Simulation summary

Compound & Space group & System & Theory & Result \\
\hline
GeHf$_2$O$_6$ & #21 & - & GGA-PBEsol & average electron effective mass 0.65 m_e \\
Ga$_2$Al$_2$N$_3$As & #156 & under uniaxial strain of +2% in the [11$\bar{2}$0] direction, other dimensions fixed & GGA-PBE & average nearest-neighbor distance ⟨d$_{NN}$⟩ 2.019 Å; shortest Ga–neighbor distance in the first coordination shell 1.992 Å; distance from gallium to the furthest atom in its first coordination sphere 2.029 Å \\